Computed values

compound  case  method  remark  result
amorphous oxide with a metal composition of In:Ga:Zn = 2:3:1  O atom (bonded to 1 In, 1 Ga and 1 Zn; 3.67 Å from the defect) at an O vacancy (charge +2; the missing O was bonded to 1 In and 2 Ga; nearest metals In at 1.9 Å, Ga at 2.5 Å, Ga at 2.6 Å, Ga at 3.0 Å and Ga at 3.3 Å)  r2SCAN meta-GGA  not checked against measurements; a learned potential made the glass; without the cell's charged background, about 0.2 eV higher per unit of positive charge; with the core hole its sign may differ  O 1s XPS binding energy shift (initial-state approximation) referenced to the mean of all O sites in the defect-free film -0.25 eV; initial-state contribution to the O 1s binding energy shift, referenced to the same atom with no defect present 0.09 eV
amorphous In-Zn oxide (In:Zn = 5:1)  O atom (bonded to 4 In; to 3 In without the defect; 3.19 Å from the defect) at an O vacancy holding two H (charge 0; as two H on metals; the missing O was bonded to 3 In; nearest metals In at 1.8 Å, In at 2.3 Å, In at 2.4 Å, In at 3.1 Å and In at 3.3 Å)  r2SCAN meta-GGA  not checked against measurements; a learned potential made the glass; with the core hole its sign may differ  O 1s XPS binding energy shift (initial-state approximation) referenced to the mean of all O sites in the defect-free film -0.03 eV; initial-state contribution to the O 1s binding energy shift, referenced to the same atom with no defect present 0.28 eV
amorphous In-Ga oxide (In:Ga = 1:5)  O atom (bonded to 3 Ga; 3.28 Å from the defect) at interstitial H (charge -1; as H on metal; nearest metals Ga at 1.5 Å, Ga at 2.7 Å, Ga at 2.8 Å, Ga at 2.9 Å and Ga at 3.1 Å)  r2SCAN meta-GGA  not checked against measurements; a learned potential made the glass; usually not the lowest form at this charge; without the cell's charged background, about 0.2 eV higher per unit of positive charge; with the core hole its sign may differ  O 1s XPS binding energy shift (initial-state approximation) referenced to the mean of all O sites in the defect-free film -0.19 eV; initial-state contribution to the O 1s binding energy shift, referenced to the same atom with no defect present -0.07 eV
amorphous oxide with a metal composition of In:Ga:Zn = 2:1:3  O atom (bonded to 2 In and 1 Ga; to 3 In and 1 Ga without the defect; 3.59 Å from the defect) at an O vacancy holding two H (charge +2; as one H on metal and a hydroxyl; the missing O was bonded to 1 Ga and 3 Zn; nearest metals Zn at 1.9 Å, Zn at 2.0 Å, Zn at 2.3 Å, Ga at 3.1 Å and Zn at 3.4 Å)  r2SCAN meta-GGA  not checked against measurements; a learned potential made the glass; without the cell's charged background, about 0.2 eV higher per unit of positive charge; with the core hole its sign may differ  O 1s XPS binding energy shift (initial-state approximation) referenced to the mean of all O sites in the defect-free film -0.29 eV; initial-state contribution to the O 1s binding energy shift, referenced to the same atom with no defect present -0.44 eV
non-crystalline Ga-Zn oxide of metal composition Ga:Zn = 5:1  O atom (neighbours Ga at 1.84 Å (which has 4 O), Ga at 1.89 Å (5 O), Zn at 2.02 Å (5 O)), defect-free quenched configuration #8  r2SCAN meta-GGA  not checked against measurements; a learned potential made the glass  O 1s XPS binding energy shift (initial-state approximation) referenced to the mean of all O sites in the defect-free film -0.09 eV
non-crystalline In-Zn oxide of metal composition In:Zn = 2:1  O atom (bonded to 2 In and 2 Zn; 2.96 Å from the defect) at an O vacancy with one H 3.3 Å away (charge -1; as H on metal; the missing O was bonded to 3 In and 1 Zn; the metals nearest to the vacant site are In at 1.8 Å, In at 1.9 Å, In at 2.0 Å, In at 3.4 Å and In at 3.5 Å)  r2SCAN meta-GGA  not checked against measurements; a learned potential made the glass; metals trap two of the electrons, and in HSE06 such forms are almost never as stable as charge +1; without the cell's charged background, about 0.2 eV higher per unit of positive charge; with the core hole its sign may differ  O 1s XPS binding energy shift (initial-state approximation) referenced to the mean of all O sites in the defect-free film -0.50 eV; initial-state contribution to the O 1s binding energy shift, referenced to the same atom with no defect present 0.19 eV
non-crystalline In-Zn oxide of metal composition In:Zn = 1:1  O atom (bonded to 3 In and 1 Zn; 3.26 Å from the defect) at interstitial H (charge +1; as a hydroxyl; nearest metals Zn at 2.2 Å, In at 2.6 Å, In at 2.7 Å, In at 2.7 Å and In at 2.9 Å)  r2SCAN meta-GGA  not checked against measurements; a learned potential made the glass; without the cell's charged background, about 0.2 eV higher per unit of positive charge; with the core hole its sign may differ  O 1s XPS binding energy shift (initial-state approximation) referenced to the mean of all O sites in the defect-free film 0.16 eV; initial-state contribution to the O 1s binding energy shift, referenced to the same atom with no defect present 0.02 eV
amorphous InGaZnO4 (a-InGaZnO4)  O atom (bonded to 1 In, 1 Ga and 1 Zn; 1.73 Å from the defect) at an O vacancy holding two H (charge 0; as one H on metal and a hydroxyl; the missing O was bonded to 3 In; nearest metals In at 2.0 Å, In at 2.2 Å, In at 2.3 Å, Zn at 3.0 Å and In at 3.2 Å)  r2SCAN meta-GGA  not checked against measurements; a learned potential made the glass; includes a lasting rearrangement of the glass; with the core hole its sign may differ  O 1s XPS binding energy shift (initial-state approximation) referenced to the mean of all O sites in the defect-free film 0.14 eV; initial-state contribution to the O 1s binding energy shift, referenced to the same atom with no defect present 0.62 eV